First-principles data

At the HSE06 + spin-orbit coupling level, holes in wurtzite MgSe (P63mc) shows a Seebeck coefficient at 900 K (doping 1e+18 per cm³) of 735 μV/K, a Seebeck coefficient at 900 K (doping 1e+19 per cm³) of 537 μV/K, a Seebeck coefficient at 900 K (doping 1e+20 per cm³) of 342 μV/K and a Seebeck coefficient at 900 K (doping 1e+21 per cm³) of 169 μV/K.